Task: estimate the r2SCAN meta-GGA result for a neutral Ti-site vacancy (V(Ti)) in CdTiO3 (Pmc2_1) (40-atom cell).
Answer: mean outward displacement of first-shell atoms from the defect site 0.155 angstrom and maximum change in position of a host atom 0.400 angstrom

Task: estimate the r2SCAN meta-GGA result for a neutral Se-site vacancy (V(Se)) (site 1 of 7) in TaW3SSe7 (Pm) (24-atom cell, from the pure elements) (remark: doubtful: it includes the strain energy of another functional's geometry).
Answer: defect formation energy 3.3 eV

Q: What does HSE06 hybrid DFT give for a substitutional B impurity at the Ga site (B(Ga)) in GaAl2Sb3 (Cc) (1 in 6)?
A: The calculated largest E_g near the Fermi energy is 1.408 eV and the calculated electronic gap between occupied and empty levels is 1.408 eV.

Q: What does r2SCAN meta-GGA give for Au8Ga3Sn2 (C2/m)?
A: The shortest interatomic contact is 2.549 angstrom.